r²SCAN+rVV10 shifted to the HSE06 gap gives monoclinic Ga2AlTe3 (space group C2/m) a long-wavelength limit of the optical refractive index n∞ of 2.88, a high-frequency dielectric constant of 8.29, a refractive index at 589 nm of 3.28, an optical birefringence (λ → ∞) of 0.117, a Δn at 589 nm of 0.190 and a photon energy hν at the 1 per micron onset of direct absorption of 2.12 eV.

r2SCAN meta-GGA predicts that orthorhombic YCrS3 (space group Pnma) has a shortest Cr–S bond length of 2.36 Å and a shortest Y–S bond length of 2.86 Å.

r2SCAN meta-GGA predicts that orthorhombic CaCo5Si3 (space group Cmcm) has a g(EF) of 0.43 per eV per atom.

r2SCAN meta-GGA predicts that orthorhombic MgCoIn (space group Pmmm) has a product of resistivity and electron mean free path along the least favourable axis of 140 ×10⁻¹⁶ Ω m².

r²SCAN + spin-orbit coupling predicts that monoclinic NaWO2(PO4) (space group P21/c) has a r2SCAN band gap with spin-orbit coupling of 3.86 eV.

r2SCAN meta-GGA gives Th5Sc3 (space group P4/mmm) an average partial charge on thorium by Bader partitioning of -0.55 e and an average partial charge on scandium by Bader partitioning of 0.91 e.

r2SCAN meta-GGA gives Pd3PtCu12 (space group P4/mmm) a real part of the dielectric constant at a wavelength of 633 nm of -11 and an imaginary dielectric function ε2(633 nm) of 17.

r2SCAN meta-GGA predicts that orthorhombic La5NiGe2 (space group Pbam) has a 5d-projected local density of states at the Fermi level per eV per lanthanum atom of 0.57, a 4f-projected local density of states at the Fermi level per eV per lanthanum atom of 0.050, a 3d-projected local density of states at the Fermi level per eV per nickel atom of 0.23, a 4s-projected local density of states at the Fermi level per eV per germanium atom of 0.003 and a 4p-projected local density of states at the Fermi level per eV per germanium atom of 0.12.

r²SCAN+rVV10 gives triclinic C4H10N8O6 (space group P-1) a shortest H–O bond length of 0.98 Å, a shortest H–N bond length of 1.01 Å, a shortest O–N bond length of 1.24 Å, a shortest C–O bond length of 1.25 Å and a shortest C–N bond length of 1.32 Å.

r²SCAN+U gives monoclinic Sr2MnHfO6 (space group C2/m) an electron density-of-states effective mass of 2.3 m₀, a Nc at 300 K of 8.7e+19 per cm³, a gap to the next-higher conduction band in the same spin channel of 0.01 eV, an effective mass of holes of 2.1 m₀, an effective hole mass for density of states calculations of 5.3 m₀ and an effective valence band density of states (300 K) of 3e+20 per cm³.

r²SCAN+rVV10 predicts that monoclinic C6H4BrHgNO2 (space group C2/c) has an average partial charge on nitrogen by Bader partitioning of -1.31 e, an average partial charge on hydrogen by Bader partitioning of 0.13 e, an average partial charge on mercury by Bader partitioning of 0.91 e, an average partial charge on carbon by Bader partitioning of 0.46 e, an average partial charge on oxygen by Bader partitioning of -1.21 e and an average partial charge on bromine by Bader partitioning of -0.42 e.

r²SCAN+rVV10 predicts that orthorhombic Rb2PdMoS4 (space group Fddd) has a Mo quadrupolar coupling magnitude of 4.60 MHz, a highest Mo NQR frequency of 1.38 MHz, a principal component of the electric field gradient at the sulfur site of -4.42 ×10²¹ V/m², a ηQ(S) of 0.61, a S quadrupolar coupling magnitude of 7.42 MHz and a highest S NQR frequency of 3.93 MHz.

r2SCAN meta-GGA gives monoclinic Cs2Gd4Cu4S9 (space group C2/m) a principal component of the electric field gradient at the cesium site of 7.05 ×10²¹ V/m², a ηQ(Cs) of 0.85, a Cs quadrupolar coupling magnitude of 0.585 MHz and a highest Cs NQR frequency of 0.115 MHz.

r2SCAN meta-GGA gives monoclinic KCr(SeO4)2 (space group C2/m) an electron effective mass m* of 2.30 m₀.

r2SCAN meta-GGA predicts that Pt2FeGa (space group I4/mmm) has an E_form of -0.47 eV atom⁻¹.

r2SCAN meta-GGA gives tetragonal Hf2GaSb3 (space group P-4m2) a shortest Ga–Sb bond length of 2.76 Å and a shortest Hf–Sb bond length of 2.97 Å.

HSE06 hybrid DFT gives C18H8F6N2 (space group P21/c) a calculated bandgap energy of 3.06 eV.

r2SCAN meta-GGA predicts that orthorhombic Y2ScRhAl3Ge2 (space group Amm2) has a shortest Rh–Al bond length of 2.60 Å, a shortest Al–Ge bond length of 2.66 Å, a shortest Sc–Rh bond length of 2.73 Å and a shortest Y–Rh bond length of 2.88 Å.

r²SCAN+rVV10 predicts that triclinic CrH16C8O2Br2 (space group P-1) has a bulk modulus B0 of 17 GPa.

HSE06 hybrid DFT predicts that monoclinic LiCr3O8 (space group C2/m) has a calculated bandgap energy of 3.16 eV.

r2SCAN meta-GGA gives triclinic Ca2Sb2O6(O2) (space group P-1) an electron effective mass m* of 0.90 m₀.

r2SCAN meta-GGA gives tetragonal VRu5Ga4 (space group P4/mmm) a plasma energy of 5.14 eV, a Fermi velocity vF (rms) of 4.71 ×10⁵ m/s, a figure of merit ρ0λ of 10.9 ×10⁻¹⁶ Ω m², a ħω_p,min of 2.76 eV, a largest principal plasma frequency of 5.98 eV and a ρ0λ along the best axis of 8.16 ×10⁻¹⁶ Ω m².

r2SCAN meta-GGA predicts that monoclinic YAu3Ga2 (space group C2/m) has a real part of the dielectric constant at a wavelength of 633 nm of -9.9 and an imaginary dielectric function ε2(633 nm) of 22.

r2SCAN meta-GGA gives tetragonal TiNb2In (space group P4/mmm) a product of resistivity and electron mean free path along the least favourable axis of 13.6 ×10⁻¹⁶ Ω m².